First-principles data

When Ni<sub>3</sub>RhPt<sub>2</sub> (space group P2/m) is calculated with r2SCAN, the net moment is 0.74 μB/atom. When CsBe<sub>11</sub>Hf<sub>12</sub>VTe<sub>12</sub> (space group Cm) is calculated with r2SCAN+rVV10, the shear modulus is 21 GPa and the Young's modulus is 50 GPa. When the (011) facet of Pt<sub>3</sub>Ge (space group Imma) is calculated with r2SCAN, the work function is 5.29 eV. We ran r2SCAN on Y3Sc3Ni2 (space group Pmc21) and found that its density is 4.58 g/cm³, its energy above competing phases is 39 meV/atom, its cohesive energy is 4.42 eV/atom and its states at Fermi level is 0.94 per eV per atom. When VW<sub>2</sub>B<sub>4</sub> (space group Immm) is calculated with r2SCAN, the energy of formation is -0.53 eV/atom. When Co<sub>2</sub>Al<sub>2</sub>Te<sub>5</sub> (space group P6<sub>3</sub>/mmc) is calculated with r2SCAN+rVV10, the density is 5.74 g/cm³, the energy above competing phases is 98 meV/atom, the cohesive energy is 3.60 eV/atom and the states at Fermi level is 0.41 per eV per atom. When RbReO<sub>3</sub>S (space group P2<sub>1</sub>/c) is calculated with r2SCAN, the density is 4.45 g/cm³, the energy above competing phases is 71 meV/atom and the cohesive energy is 4.94 eV/atom. When YFe2O5 (space group Pbam) is calculated with r2SCANh, the energy of formation is -2.37 eV/atom. We ran r2SCAN on Ti<sub>5</sub>ON<sub>4</sub> (space group Immm) and found that its net moment is 0.00 μB/atom. When Tl<sub>2</sub>WO<sub>6</sub> (space group P2/c) is calculated with HSE06, the calculated least direct gap is 2.40 eV. When orthorhombic calcium fluoride is calculated with r2SCAN+rVV10, the bulk modulus is 92 GPa. Experiment gives it a bulk modulus of 74 GPa (α-PbCl2 type, high-pressure phase, zero-pressure value from equation of state, bulk material). When CsSc<sub>5</sub>Hf<sub>2</sub>Te<sub>12</sub> (space group P-3) is calculated with r2SCAN+rVV10, the volume is 35.1 Å³/atom. We ran r2SCAN on the (130) surface of Zr5Ge3Te (space group Cmcm) and found that its work function is 3.90 eV. When B2 HfCo is calculated with OFR2 (remark: the magnetic order is undecided), the net moment is 0.48 μB/atom. We ran r2SCAN on the (010) facet of La<sub>2</sub>Ni<sub>3</sub>Ge<sub>5</sub> (space group Ibam) (no spin) and found that its work function is 3.99 eV. When Rb<sub>4</sub>La<sub>4</sub>Ta<sub>7</sub>TcO<sub>28</sub> (space group Cm) is calculated with r2SCANh, the volume is 15.2 Å³/atom. When the (011) facet of CrVO4-type ferric vanadate is calculated with r2SCAN+U, the ionization energy is 7.90 eV. When Zn19SnTe20 (space group I-4) is calculated with HSE06, the calculated band gap with spin-orbit coupling is 1.36 eV. When Sc<sub>2</sub>Ru<sub>3</sub>Ga (space group Cmmm) is calculated with r2SCAN, the net moment is 0.00 μB/atom. We ran r2SCAN on Fe<sub>6</sub>Al<sub>2</sub>C (space group Fm-3m) and found that its bulk modulus is 159 GPa. We ran r2SCAN on MgGa<sub>6</sub>GeP<sub>8</sub> (space group I-42m) and found that its volume is 20.7 Å³/atom. We ran HSE06 on Mg3TeO6 (space group Ia-3) and found that its energy of formation is -2.15 eV/atom. When double perovskite Sr<sub>2</sub>ZnUO<sub>6</sub> is calculated with r2SCAN, the energy of formation is -3.01 eV/atom. We ran r2SCAN+rVV10 on Sn(SeO<sub>4</sub>)F<sub>2</sub> (space group P4/n) and found that its energy of formation is -1.44 eV/atom.